Task: estimate the PBEsol result for Mg₃O₈Si₂Zn (Cm) (remark: doubtful: the cell and its end members may not have kept one structure).
Answer: energy relative to the composition-weighted average of Mg₂SiO₄ and Zn₂SiO₄ in their Cmc21 forms 1.612 meV per atom

Q: What does rigid-ion Morse (force field) give for MgO₄SiZn (Cmc2₁) (remark: doubtful: the cell and its end members may not have kept one structure)?
A: The energy relative to the composition-weighted average of Mg₂SiO₄ and Zn₂SiO₄ in their Cmc21 forms is 10.96 meV per atom.

Task: estimate the PBEsol result for MgO₈Si₂Zn₃ (Cm) (remark: doubtful: the cell and its end members may not have kept one structure).
Answer: energy relative to the composition-weighted average of Mg₂SiO₄ and Zn₂SiO₄ in their Cmc21 forms 2.343 meV per atom